Calculations on the transfer of the cyclo[CCHCHCHCH] ligand from adsorbed Ir(cyclo[CCHCHCHCH])(CO)₂ to the Al/Ir-terminated IrAl(110) surface to leave adsorbed Ir(CO)₂ with harmonic transition-state theory on RPBE//rev-vdW-DF2 (remark: an adsorbate's ring lies on the surface, and has nearly left its metal) yield a log10 of the forward rate constant in s⁻¹ (200 °C) of 4.3, a log10 of the forward rate constant in s⁻¹ (300 °C) of 5.9 and a log10 of the forward rate constant in s⁻¹ (400 °C) of 7.0.
Calculations on Va_N–Si_Al in AlN (Q = -3, S = 1/2, point group ~Cs) with HSE06 yield a net spin on all the Al atoms of 0.26 electrons, a net spin on all the N atoms of 0.34 electrons and a net spin on all the Si atoms of 0.40 electrons.
Calculations on a Ga atom (bonded to 5 O; to 4 O without the defect; 2.76 Å from the defect) at an O vacancy (charge +2; the missing O was bonded to 3 Ga; nearest metals Ga at 1.9 Å, Ga at 2.2 Å, Ga at 2.8 Å, Ga at 3.0 Å and Ga at 3.3 Å) in indium gallium oxide (amorphous, 1 In per 5 Ga) with LAK on r2SCAN geometries (remark: such values missed their lab check; a learned potential made the glass; includes a lasting rearrangement of the glass) yield a quadrupole coupling C_Q of ⁷¹Ga of 27.7 MHz.
With r2SCAN on r2SCAN+rVV10 geometries, we obtain for a C atom (in C3H9Si; bonded to 3 H and Si; one of 3 alike) of reacted SiMe3(OMe) (split into C3H9Si (on O) and CH3O (on Zr)) on clean (1̄11)-oriented monoclinic ZrO₂ surface (surface coverage 0.75 nm⁻²) (remark: other products may be lower) a Bader charge of C (ground state) of -0.71 e, a Bader charge of C (with the core hole, counting its charge) of -1.40 e, an adsorbate's gain of Bader electrons with the core hole (which overstates the charge transfer) of 0.09 and a range of the initial-state C 1s shifts over the like atoms (highest less lowest) of 0.17 eV.
Calculations on the etch step (*O)SiF3 + H2O(g) → *OH + SiF3(OH)(g) (H2O breaking the last Si-O back bond; once the site has reacted with 2 HF) on (101) α-cristobalite SiO₂ bearing 4.9 NH₂ groups per nm² (simulation box with 1.63 nm² in-plane area) with RPBE//r2SCAN+rVV10 (remark: not checked against measurements; the surface is metastable, as it has a lower form) yield an adsorption energy before reaction (negative if bound) of 0.07 eV, a reaction energy (from the separated reactants to the separated products) of 0.10 eV, a reaction energy (from the separated reactants to the separated products, at the best site found) of -0.09 eV and a reaction energy (from the separated reactants to the adsorbed products, before desorption) of -0.19 eV.
With LC-ωPBE-D3(BJ)/SMD//B3LYP-D4, we obtain for the aqueous cleavage of the Si-P bond of SiH2(OH)-PH2 (a cluster model of phosphorus-doped silicon) by OH⁻ with N(CH3)4⁺ (extra explicit H2O: 3, etchant: 1 mol/L, preassociated, mechanism: associative) (remark: this method missed its lab check; the change with temperature is unreliable) a log10 of the Eyring rate per bond in s⁻¹ (80 °C, 1 mol/L of preassociated etchant) of 4.4.
With RPBE, we obtain for a Si dangling bond (backed by two Si and one Ge, a model of the Pb1 centre) near the interface of SiO₂ on Si₀.₇₅Ge₀.₂₅(001) strained to the silicon lattice (1.0 Å into the Si0.75Ge0.25 from interface 1, total charge 0, reaction: Si-F + H2O → Si-OH + HF) (remark: one path at one site in one model; not checked against measurements) an energy of the initial state relative to the neutral passivated site alone and H2O in the gas of 0.53 eV and an energy of the final state relative to the neutral passivated site alone and H2O in the gas of 0.86 eV.
With PBE0-D3(BJ)/SMD//B3LYP-D4, we obtain for aqueous-phase scission of the silicon–oxygen bond in SiF₃-OSi(OH)₃ (a molecular model for SiO₂) by the OH⁻ ion (4 additional explicit water molecules, 1 M etchant, associative mechanism) (remark: this method missed its lab check; the change with temperature is unreliable) a log10 of the Eyring rate per bond in s⁻¹ (80 °C, 1 mol/L of etchant) of 2.9.
Calculations on a free-standing (101) film of 8 cation layers cut from polar orthorhombic (Pca21) Hf0.5Zr0.5O2 (polar axis c, Hf and Zr in alternate planes, with 2 H2O taken up on each face and 1 × (H⁺ taken off on the positive face and H⁺ added on the negative face) per 37 Å² cell) with LDA on r2SCAN+rVV10 geometries (remark: not checked against measurements; the bare film is only metastable) yield an energy change from the bare film (per cell, taking up H2O, negative if favorable) of -8.851 eV.
With CCSD(T)//ωB97X-D3(BJ), we obtain for the gas-phase electron-impact dissociative ionization AlH₂(NiPr₂) + e⁻ → NiPr₂⁺ (rearranged) + AlH₂ + 2e⁻ (remark: not checked against measurements) a thermochemical threshold energy at 0 K of 8.72 eV.
Calculations on a surface O atom (bonded to H and 2 Hf, and to W of the adsorbate; donating an H bond to O; 0.5 Å below the adsorbate-free surface's top heavy atom) beside the adsorbed product of the step W(CO)6 → W(CO)5* + CO on hydroxylated m-HfO₂(1̄11) with terminal and bridging OH coverages of 2.3 and 2.3 nm⁻² (surface coverage 0.76 nm⁻²) with PBEsol ΔSCF on r2SCAN+rVV10 geometries (remark: its lab check passed, but had no case like this; the product may have lower forms) yield a core-level O 1s binding energy (from the vacuum level of the adsorbate-free surface, calibrated to one measured line) of 536.65 eV and a core-level O 1s binding-energy shift (relative to the substrate's own line) of 1.31 eV.
With binary-encounter-Bethe (BEB) theory on G0W0 levels//ωB97X-D3(BJ), we obtain for gaseous Ru(OH)2 (name: dihydroxoruthenium) (remark: not checked against measurements) a total electron-impact ionization cross section at 10 eV of 0.127 Å², a total electron-impact ionization cross section at 12 eV of 0.650 Å², a total electron-impact ionization cross section at 15 eV of 2.00 Å², a total electron-impact ionization cross section at 20 eV of 4.20 Å², a total electron-impact ionization cross section at 30 eV of 7.10 Å² and a total electron-impact ionization cross section at 50 eV of 9.60 Å².